Q: What does DFT (PBEsol) give for the (0001) surface of hcp barium (10.7 Å film)?
A: The density of states within about 0.2 eV of the Fermi level is 2.171 states/eV per atom.

Task: estimate the DFT (PBEsol) result for the (100) surface of intermetallic PdCuIn$_{4}$ (space group #97) (6.6 Å film) (remark: doubtful).
Answer: density of states within about 0.2 eV of the Fermi level 0.448 states/eV per atom

Q: What does r2SCAN meta-GGA give for the (010) surface of Ag2Nb3Se6Te (space group Amm2) (5.1 Å film)?
A: The density of states within about 0.2 eV of the Fermi level is 0.432 states/eV per atom.

Q: What does DFT (PBEsol) give for the (100) surface of intermetallic Mg$_{2}$Pd$_{5}$Al (space group #55) (13.5 Å film)?
A: The density of states within about 0.2 eV of the Fermi level is 0.324 states/eV per atom.